Calculated properties

formula; system; method; remark; result
thermal ALD of Rh on Rh(100) from Rh(hfac)(CO)2, then H2O; doses: 10 Pa for 2 s then 100 Pa for 10 s, with 5 s purges, hfac: hexafluoroacetylacetonate; a mean-field microkinetic model on rev-vdW-DF2 (worse than guessing on published processes); "this model missed its lab check; the model has no sink for the precursor's carbon, so any that stays limits growth; saturation is unsure, as dense layers rebuild the surface; self-limited growth, with solid C favoured"; net GPC (Rh, 200 °C) 0.35 atoms/nm²
Rh(CH2CHCH2)3/SiH3Cl thermal ALD process for RhSi on Si-terminated RhSi(011) (MnP type, b < a < c setting); doses: 10 Pa for 2 s then 100 Pa for 10 s, with 5 s purges; a mean-field microkinetic model on optB88-vdW//rev-vdW-DF2 (worse than guessing on published processes); "this model missed its lab check; growth from the precursor alone may be false; the precursor already loosens a ligand as it lands; the model has no sink for the precursor's carbon, so any that stays limits growth; some by-products' volatility is assumed; self-limited growth; the deposit may be partly another silicide or the metal"; "net GPC (Rh, 200 °C) 3.8 atoms/nm²; net GPC (Si, 200 °C) 5.1 atoms/nm²; net GPC (Rh, 300 °C) 3.7 atoms/nm²; net GPC (Si, 300 °C) 5.0 atoms/nm²"